formula & system & theory & remark & result \\
\hline
an O vacancy near the interface of amorphous SiO2 on amorphous InGaZnO4 & 6.4 Å into the amorphous InGaZnO4 from interface 1, total charge +1, reaction: H in the O vacancy → the vacancy + H on a nearby anion & r²SCAN & one path at one site in one model; not checked against measurements & forward barrier 1.09 eV; reverse barrier 0.92 eV; reaction energy (final less initial state) 0.18 eV \\
stack of two antiparallel SnSe$_2$ monolayers slipping from the AbC AcB to the AbC BaC stacking sequence & layers pressed together at 2 GPa, registry given from bottom to top, anions as capital letters & r2SCAN+rVV10 & not checked against measurements & energy of a shear domain wall (Frenkel-Kontorova model) 1.069 eV/nm; energy of a tensile domain wall (Frenkel-Kontorova model) 1.739 eV/nm; width of a tensile domain wall (Frenkel-Kontorova model) 4.05 nm \\